Calculated properties

Fe2SiP (space group Pmc21); DFT (PBEsol); electronic DOS in a window of about ±0.2 eV centered on the Fermi energy 0.710 states/eV per atom
ZrSSe (space group P3m1), 2D form, 1-layer-thick film; HSE06@PBE; calculated Eg^dir 2.316 eV
SnCuO2 (space group P4mm); PBE+D3(BJ); electronic DOS in a window of about ±0.2 eV centered on the Fermi energy 0.461 states/eV per atom; mean carrier speed at the Fermi energy 3.224 10⁵ m/s
TiSi (titanium monosilicide) (space group Cmmm), (100) slab, d_slab = 10.9 Å; LDA (VWN); electronic DOS in a window of about ±0.2 eV centered on the Fermi energy 0.690 states/eV per atom
(11-20)-oriented Sc3C2F surface (space group P-3m1), d_slab = 9.9 Å; hybrid DFT (HSE06); EA 2.3 eV
TlAgAl2F8 (space group I4/mmm); DFT (PBE); hole effective mass (harmonic mean over directions) 1.216 m_e
LiAgGa2S4 (space group Fmm2); DFT (PBEsol); atomic volume 20 Å^3/atom
zinc-blende AlP (space group F-43m); GW (G0W0 from PBE); calculated E_gap 2.3 eV; vs measured: band gap 2.5 eV (300 K)